Calculated properties

crystal & space group & system & method & remark & result \\
\hline
wet-etch step in which HF and H$_{3}$O⁺ in water jointly break the Ta-O bond of the Ta$_{2}$O$_{5}$ cluster model TaO(OH)$_{2}$-OTaO(OH)$_{2}$ & - & explicit solvation by 3 extra waters, 1 molar etchant in preassociated form, bond from metal to entering group formed first & r²SCAN-D4/SMD//B3LYP-D4 & this method missed its lab check; the change with temperature is unreliable; the metal has fewer neighbors than in many solids, so may react far more easily than its film; the metal may hold too few waters; ωB97M-V's barriers on metals are below measured ones; forms with a further bridge, which can be much lower, were left out & per-bond log10 TST rate (rate in s⁻¹) for 1 M preassociated etchant at T = 80 °C 2.8 \\
molybdenum (Mo) & #229 & freestanding 0.73-nm-thick (111)-oriented thin film, 8 atomic layers thick, top surface covered by an ordered fluorine overlayer at 5.8 atoms nm⁻², T = 300 K, current ∥ [1-21] & r2SCAN & not checked against measurements & width-normalised ballistic conductance for a chemical potential shift of -0.2 eV 5.81 G₀/nm; width-normalised ballistic conductance for a chemical potential shift of -0.1 eV 5.94 G₀/nm; width-normalised ballistic conductance for a chemical potential shift of +0.1 eV 5.15 G₀/nm; width-normalised ballistic conductance for a chemical potential shift of +0.2 eV 3.47 G₀/nm \\
low quartz (silica) & - & substitutional B on the Si site complexed with substitutional N on the O site (BSi–NO), charge 0, spin 1, about C1 symmetry, nucleus: O with 2 Si at 1.59 to 1.62 Å, 2.73 Å from the atom with the most spin & r²SCAN on HSE06 geometries & the ground state is unsure; HSE06, which gave the structure, may spread the hole too far; in a test radical the isotropic part was over 25% off the all-electron value & isotropic ¹⁷O hyperfine constant A$_{iso}$ -1.33 MHz; axial component of the ¹⁷O hyperfine tensor, (A∥ − A$_{iso}$)/2 -2.80 MHz \\
the gas-phase reaction Ti(SH)4 → Ti(SH)3 + SH & - & - & a collision-limit estimate on CCSD(T)//PBE0-D3(BJ) & not checked against measurements & log10 of an upper bound on the high-pressure rate constant in s⁻¹ at 200 °C -14.9; log10 of an upper bound on the high-pressure rate constant in s⁻¹ at 300 °C -9.0; log10 of an upper bound on the high-pressure rate constant in s⁻¹ at 400 °C -4.9 \\
B in place of one Al atom in the top plane of the Al-terminated Al3Ta(110) surface & - & - & rev-vdW-DF2 & this method missed its lab check on pure metals & ΔE$_{sub}$ (B from BH$_{3}$(g) − 3/2 H$_{2}$(g), Al to Al(s)) 0.32 eV; energy of segregation from the corresponding site 5.3 Å deep to this site (negative if favorable) -0.77 eV \\
gaseous WF4(NEtMe) & - & name: (ethylmethylamido)tetrafluorotungsten & ωB97M-V//ωB97X-D3(BJ) & not checked against measurements & electron affinity E(optimized neutral) − E(optimized anion) 1.51 eV \\
one Hf atom on free-standing graphene with a trivacancy & - & - & HSE06+rVV10 on r²SCAN+rVV10 geometries & the same calculation in r2SCAN+rVV10 missed its lab check & maximum binding energy over all sites, relative to the free atom (positive = bound) 9.77 eV; E$_{TS}$ (through-sheet penetration, free atom = 0) -9.78 eV; energy relative to an adatom on the pristine sheet at its deepest site -8.15 eV; transition-state energy of through-layer migration, adatom on the pristine layer as reference -8.15 eV \\
gas-phase reaction NbBr5 + NH3 → NbBr4(NH2) + HBr & - & - & ωB97M(2)//PBE0-D3(BJ) & not checked against measurements & ΔH$_{rxn}$ at 298 K 27.1 kJ mol⁻¹ \\
amorphous In$_{2}$O$_{3}$ & - & In atom (bonded to 5 O; 3.18 Å from the defect) at an O vacancy (charge +2; the missing O was bonded to 3 In; nearest metals In at 2.2 Å, In at 2.4 Å, In at 2.6 Å, In at 3.2 Å and In at 3.6 Å) & r2SCAN & such values missed their lab check, which had only other elements; a learned potential made the glass & ¹¹⁵In quadrupolar coupling constant C_Q 270 MHz; asymmetry η$_{Q}$ of the quadrupole coupling tensor 0.48 \\
amorphous Si2N2O & - & one N2 molecule, at one cell's bottleneck, in a ring of 6 Si, 5 N and 1 O atoms, centred 1.88 Å from the nearest atom of the undisturbed glass, closest contact N to O 2.18 Å & r²SCAN+rVV10 & a learned potential made the glass; for the intact gas, which may also react with the glass & length of the diffusive jump over the energy barrier 6.2 Å; max. net displacement of a matrix atom in the diffusion jump 0.4 Å; hopping barrier for that one jump from its shallower minimum, using coarser settings 1.64 eV; single-hop migration barrier from the deeper site (coarser settings) 3.57 eV \\
B-doped Σ3 (112)[1-10] symmetric tilt grain boundary in bcc W & - & Γ = 1/0.74 atoms/nm² & RPBE & only its sign in r2SCAN was checked against measurements & change in Griffith work of interfacial separation per solute atom (Rice-Wang, negative if embrittling), solute kept at the site where cleavage finds it -0.60 eV \\
interstitial H in amorphous In-Ga-Zn oxide (In:Ga:Zn = 1:1:4) & - & mean over samples, Fermi level at the conduction band minimum, against ½H2 & HISS & a learned potential made the glass; not checked against measurements & defect formation energy at the lowest-energy site, q = +1 -0.77 eV; defect formation energy at the lowest-energy site (q = -1, only the hydride counted for q = -1) 0.18 eV \\